First-principles data

[SCAN] GeTe2 (110) surface (I-42d, #122), film 12.4 angstroms in thickness: E_vac − E_CBM = 4.9 eV
[GGA-PBEsol] CsICl6 (R-3m, #166), neutral lithium interstitial (Li_i), 32-atom supercell (remark: doubtful: the cell's symmetry or starting geometry may have kept it from a lower structure): total magnetization of the cell = 1 Bohr magnetons, largest on-site spin moment = 0.136 Bohr magnetons
[SevenNet-l3i5 (machine-learned potential)] ordered NbAs0.5P0.5 (P1, #1), molybdenum substitutional on niobium (Mo_Nb) (site 1 of 4), 1/12 substitution: substitution energy E_sub = 0.6 eV
[GGA-PBEsol] Ti2Ba3O6 (I4/mmm, #139), tin substitutional on titanium (Sn_Ti), 1/6 substitution (remark: doubtful: it relaxed to a cell whose proportions differ from the given one's by over 8%): density of states N(E) averaged over approximately E_F ± 0.4 eV = 0.395 states/eV per atom
[MS-PBEl] 1T-PdTe2, germanium substitutional on palladium (Ge_Pd), 1/9 substitution (remark: doubtful): density of states N(E) averaged over approximately E_F ± 0.4 eV = 0.443 states/eV per atom
[PET-OMat-S (machine-learned potential)] Zr2InAl (Pmmm), (110) surface, 5.0 Å film: surface formation energy = 1.3 J/m²
[EAM (force field)] AlW4Ta5 (P4/mmm, #123): C44 = 100.3 GPa, Poisson's ratio (Voigt–Reuss–Hill average) = 0.319, longitudinal wave velocity of the polycrystalline aggregate = 4.397 km s⁻¹, transverse sound velocity v_t of the polycrystalline aggregate = 2.266 km s⁻¹, Debye temperature Θ_D from the average sound velocity = 293.4 K
[PBEsol+DMFT] Pt2Co5 (001) surface (C2/m, #12), film 11.4 angstroms in thickness: largest persistent d-electron local moment in the paramagnet = 1.510 Bohr magnetons, highest instantaneous on-site magnetic moment of the d electrons = 1.880 Bohr magnetons, quasiparticle mass renormalisation = 2.894
[r2SCAN meta-GGA] Rh2UGe2 (100) surface (P4/nmm, #129), film 4.1 angstroms in thickness (remark: not the ground state; doubtful): work function φ = 3.7 eV
[GGA-PBEsol] ordered AlP0.625Sb0.375 (Amm2, #38), sulfur substitutional on phosphorus (S_P) (site 1 of 4), 1/20 substitution: calculated largest E_g near the Fermi energy = 0.496 eV, calculated occupied-unoccupied gap = 0.000 eV
[BEEF-vdW] La5Pd2Ga (Fmmm), neutral La vacancy (14-fold site), 32-atom cell: density of states N(E) averaged over approximately E_F ± 0.4 eV = 1.220 states/eV per atom
[rev-vdW-DF2] AlPdSrBa (R3m, #160), indium substitutional on aluminum (In_Al), 1/7 substitution (remark: doubtful: it includes the strain energy of another functional's geometry): substitution energy E_sub = 0.0 eV